Calculated properties

With DFT (r2SCAN), we obtain for quadruple perovskite calcium copper ruthenate a largest local moment of 0.94 μB, a magnetisation μ$_{0M}$ of 0.29 T and a magnitude of the spin polarization at the Fermi level of 100 %.